crystal	system	theory	remark	quadrupole coupling C_Q of ¹⁷O [MHz]
a-InGaZnO4 (low density, 5.53 g/cc)	O atom (bonded to 2 In and 2 Zn at 2.05 to 2.15 Å), quenched, defect-free, sample ID 5	HSE06 on r2SCAN geometries	such values missed their lab check; a learned potential made the glass	2.11
amorphous indium gallium zinc oxide with an atomic ratio of In:Ga:Zn = 1:3:2	O atom (bonded to 2 Ga and 1 Zn; 3.38 Å from the defect) at interstitial H (charge -1; as a hydroxyl; nearest metals Ga at 2.5 Å, Zn at 2.5 Å, Ga at 2.6 Å, In at 3.0 Å and Zn at 3.4 Å)	LAK on r2SCAN geometries	such values missed their lab check; a learned potential made the glass; metals trap two of the electrons, and in HSE06 such forms are almost never as stable as charge +1	-6.15
a-In-Ga-O (cation ratio In:Ga = 1:1)	O atom (bonded to 3 In and 1 Ga; 3.10 Å from the defect) at interstitial H (charge -1; as a hydroxyl; nearest metals In at 2.4 Å, In at 2.5 Å, Ga at 2.8 Å, In at 2.9 Å and In at 3.0 Å)	LAK on r2SCAN geometries	such values missed their lab check; a learned potential made the glass; it may ionize in a larger cell; metals trap two of the electrons, and in HSE06 such forms are almost never as stable as charge +1; includes a lasting rearrangement of the glass	2.13
amorphous Ga2O3	O atom (bonded to 4 Ga; 3.17 Å from the defect) at an O vacancy holding one H (charge -1; as H on metal; the missing O was bonded to 3 Ga; nearest metals Ga at 1.7 Å, Ga at 1.9 Å, Ga at 2.3 Å, Ga at 3.4 Å and Ga at 3.6 Å)	LAK on r2SCAN geometries	such values missed their lab check; a learned potential made the glass; metals trap two of the electrons, and in HSE06 such forms are almost never as stable as charge +1	1.71
amorphous indium gallium zinc oxide with an atomic ratio of In:Ga:Zn = 2:1:1	O atom (bonded to 1 Ga and 3 Zn at 1.88 to 2.20 Å), quenched, defect-free, sample ID 4	LAK on r2SCAN geometries	such values missed their lab check; a learned potential made the glass	3.18
amorphous In-Ga-Zn oxide (In:Ga:Zn = 2:1:3)	O atom (bonded to 2 In and 2 Zn; 2.41 Å from the defect) at interstitial H (charge -1; as H on metal; nearest metals Zn at 1.6 Å, Zn at 1.9 Å, Zn at 2.1 Å, Zn at 2.3 Å and Zn at 3.0 Å)	HSE06 on r2SCAN geometries	such values missed their lab check; a learned potential made the glass; usually not the lowest form at this charge; the sign means little, as η is near 1	-3.28